Computed values

compound & symmetry & system & theory & remark & result \\
\hline
Rb2Cu2HfS4 & C222 & -1.5% uniaxial strain along [001] & HSEsol & - & min. optical phonon freq. at Γ (imag. as negative) 48.90 cm⁻¹ \\
SrNiBr$_{6}$ & No. 166 & - & r2SCAN & - & min. optical phonon freq. at Γ (imag. as negative) -37.26 cm⁻¹ \\
ordered Cs$_{0.25}$Rb$_{0.5}$K$_{0.25}$H & No. 123 & -3% biaxial strain in the (001) plane & PET-OMat-S (machine-learned potential) & - & min. optical phonon freq. at Γ (imag. as negative) 39.10 cm⁻¹ \\
ordered GaP$_{0.4}$As$_{0.4}$Sb$_{0.2}$ & No. 160 & on the lattice of In5P2As2Sb & r2SCAN & - & min. optical phonon freq. at Γ (imag. as negative) 42.30 cm⁻¹ \\
HfTi$_{3}$CN & No. 38 & - & PBEsol & - & min. optical phonon freq. at Γ (imag. as negative) 80.93 cm⁻¹ \\
CdHgZn2S4 & R3m & - & Stillinger-Weber (force field) & - & min. optical phonon freq. at Γ (imag. as negative) 48.57 cm⁻¹ \\
Co$_{2}$GaGe & No. 225 & +3% biaxial strain in the (001) plane & PBEsol & - & min. optical phonon freq. at Γ (imag. as negative) 149.0 cm⁻¹ \\
ordered AlSb$_{0.4}$As$_{0.6}$ & No. 8 & - & PET-OMAD-S (machine-learned potential) & - & min. optical phonon freq. at Γ (imag. as negative) 59.07 cm⁻¹ \\
ZrAuAl & F-43m & - & PET-MAD-S 1.6 (machine-learned potential) & - & min. optical phonon freq. at Γ (imag. as negative) 178.2 cm⁻¹; mean κ$_{lat}$ (T = 300 K) 16.04 W/m-K; isotropic average of the lattice thermal conductivity tensor at room temperature in the absence of isotopic disorder 16.19 W/m-K \\
ZrTi$_{2}$SnS$_{8}$ & No. 10 & -0.75% biaxial strain in the (001) plane & rVV10 & - & min. optical phonon freq. at Γ (imag. as negative) -99.02 cm⁻¹ \\
Ba2SrCaS4 & P2/m & +2.25% uniaxial strain along [100], other dimensions held & r2SCAN & - & min. optical phonon freq. at Γ (imag. as negative) 67.62 cm⁻¹ \\
TaNb$_{2}$Mo$_{5}$ & No. 139 & - & PET-OMat-S (machine-learned potential) & - & min. optical phonon freq. at Γ (imag. as negative) 122.4 cm⁻¹ \\
CaPbSSe & No. 160 & - & PET-OMAD-S (machine-learned potential) & - & min. optical phonon freq. at Γ (imag. as negative) 64.79 cm⁻¹; mean κ$_{lat}$ (T = 300 K) 1.678 W/m-K; κ$_{lat}$ ⊥ c at room temperature 1.621 W/m-K; phonon thermal conductivity along the c-axis at room temperature 1.792 W/m-K; isotropic average of the lattice thermal conductivity tensor at room temperature in the absence of isotopic disorder 1.684 W/m-K \\
ordered Mg$_{0.25}$Cd$_{0.75}$Te & No. 25 & - & r2SCAN & - & min. optical phonon freq. at Γ (imag. as negative) 33.75 cm⁻¹; mean κ$_{lat}$ (T = 300 K) 4.785 W/m-K; isotropic average of the lattice thermal conductivity tensor at room temperature in the absence of isotopic disorder 4.862 W/m-K \\
YCo$_{2}$NiB & No. 123 & on the lattice of YRh2NiB & HSE06 & doubtful & min. optical phonon freq. at Γ (imag. as negative) 56.42 cm⁻¹ \\
Cs$_{2}$H$_{2}$FI$_{3}$ & No. 42 & - & PET-MAD-S 1.6+D3(BJ) (machine-learned potential) & - & min. optical phonon freq. at Γ (imag. as negative) -36.77 cm⁻¹ \\
L12 TaRh3 & Pm-3m & +2.4% uniaxial strain along [001], other dimensions held & r2SCAN & - & min. optical phonon freq. at Γ (imag. as negative) 108.2 cm⁻¹ \\
RbMgBiBr$_{6}$ & No. 149 & - & AM05 & doubtful: it relaxed to a cell whose proportions differ from the given one's by over 8% & min. optical phonon freq. at Γ (imag. as negative) 11.87 cm⁻¹ \\
AgTl$_{4}$AlSe$_{8}$ & No. 111 & - & PBEsol & - & min. optical phonon freq. at Γ (imag. as negative) 26.49 cm⁻¹ \\
ordered Mg$_{0.2}$Cd$_{0.2}$Zn$_{0.6}$Te & No. 160 & - & r2SCAN & - & min. optical phonon freq. at Γ (imag. as negative) 23.93 cm⁻¹; orientationally averaged electronic relative permittivity ε$_{r}$,∞ 7.136; long-wavelength index of refraction (isotropic average) 2.671 \\
Au$_{2}$HgSiS$_{2}$Se$_{2}$ & No. 42 & on the lattice of Ag2HgSiS2Se2 & r2SCAN & - & min. optical phonon freq. at Γ (imag. as negative) -41.41 cm⁻¹ \\
AuCuGa$_{2}$Se$_{4}$ & No. 82 & on the lattice of AuCuIn2Se4 & PBEsol & - & min. optical phonon freq. at Γ (imag. as negative) 27.14 cm⁻¹ \\
AlB2 & P6/mmm & +1% uniaxial strain along [0001], other dimensions held & PBEsol & - & min. optical phonon freq. at Γ (imag. as negative) 290.1 cm⁻¹ \\
ordered Sn$_{0.1}$Si$_{0.3}$Ge$_{0.6}$ & No. 8 & +2.25% shear strain between [010] and [100] & GFN1-xTB (tight binding) & - & min. optical phonon freq. at Γ (imag. as negative) 38.45 cm⁻¹ \\
ordered In$_{0.75}$Ga$_{0.25}$Se$_{0.5}$S$_{0.5}$ & No. 160 & - & HSE06+D3(BJ) & - & min. optical phonon freq. at Γ (imag. as negative) 23.57 cm⁻¹ \\
MnPtCu$_{2}$ & No. 139 & +3% uniaxial strain along [110] & r2SCAN & - & min. optical phonon freq. at Γ (imag. as negative) 145.6 cm⁻¹ \\
pyrite-type GeN2 & Pa-3 & at 15 GPa & PBEsol & - & min. optical phonon freq. at Γ (imag. as negative) 227.4 cm⁻¹; orientationally averaged electronic relative permittivity ε$_{r}$,∞ 6.906; long-wavelength index of refraction (isotropic average) 2.628; Δn (n$_{e}$ − n$_{o}$) 0.000 \\
Ba$_{2}$Cd$_{2}$In & No. 71 & - & PBEsol & - & min. optical phonon freq. at Γ (imag. as negative) 39.40 cm⁻¹; e-ph coupling constant 0.870; average distance an electron travels between collisions at room temperature 2.456 nm \\
YNi2Si2 & I4/mmm & - & r2SCAN & - & min. optical phonon freq. at Γ (imag. as negative) 142.8 cm⁻¹ \\
hexagonal ZrO & No. 189 & - & r2SCAN & - & min. optical phonon freq. at Γ (imag. as negative) 190.1 cm⁻¹ \\
TiCoPtGa & No. 119 & at 8 GPa & BLYP & - & min. optical phonon freq. at Γ (imag. as negative) 128.2 cm⁻¹ \\
Pt$_{5}$In & No. 189 & +0.8% biaxial strain in the (0001) plane & r2SCAN & - & min. optical phonon freq. at Γ (imag. as negative) 58.12 cm⁻¹ \\